First-principles data

| Crystal | Symmetry | System | Method | Remark | Result |
|---|---|---|---|---|---|
| KZn2AlS4 | I-42m | - | PET-MAD-S 1.6+D3(BJ) (machine-learned potential) | - | shear modulus (Hill average) 15.22 GPa; Young's modulus (Hill average) 41.36 GPa; elastic constant C11 100.2 GPa; elastic constant C12 57.93 GPa; elastic constant C13 47.30 GPa; elastic constant C33 39.35 GPa |
| Cs3Ga3SbAs2H3 | R3 | - | DFT-r2SCAN | - | highest zone-centre vibration of the computed cell 1651 cm⁻¹; energy of mixing from CsGaSbH and CsGaAsH in the P3m1 structure 1.743 meV/atom |
| Co2SiGe2 | P-3m1 | on the lattice of Co2GaGe2 | DFT-PBEsol | without LO-TO splitting | top optical phonon 304 cm-1 |
| HfNi4Ga | Cmmm | - | HSEsol | - | volume 13 Å³/atom |
| ScPtAs | F-43m | on the lattice of ScPtSb | DFT-r2SCAN | - | mean distance to the nearest neighbour 2.753 Å; mean distance from the As site to its 4 nearest neighbours 2.753 Å |
| LaPt2Mg2 | P4/mmm | - | DFT-HSE06 | - | energy of formation -1.0 eV/atom |
| In2Te5 | C2/m | +1.5% uniaxial strain along [010] | MS0 | - | calculated band gap 0.8 eV |
| Sr2Au3Ga | Pmm2 | - | DFT-r2SCAN | - | calculated band gap 0.0 eV |
| ScPtF6 | P-1 | - | DFT-r2SCAN | - | volume 14 Å³/atom |
| ordered In0.2Al0.8P | R3m | - | DFT-PBEsol | - | elastic constant C13 45.35 GPa; elastic constant C33 157.8 GPa; elastic constant C44 37.03 GPa; Poisson's ratio (Hill average) 0.281; Vickers hardness (empirical estimate) 6.378 GPa; longitudinal speed of sound in a polycrystal 6.874 km/s |
| MgNb2O6 | C2/m | - | SevenNet-0 (machine-learned potential) | - | shear modulus (Hill average) 40.67 GPa; Young's modulus (Hill average) 106.5 GPa; Poisson's ratio (Hill average) 0.309; longitudinal speed of sound in a polycrystal 5.813 km/s; transverse speed of sound in a polycrystal 3.056 km/s; elastic Debye temperature 433.1 K |
| Ba2SF2 | P-3m1 | - | DD-r²SCANH | - | calculated band gap 5.6 eV |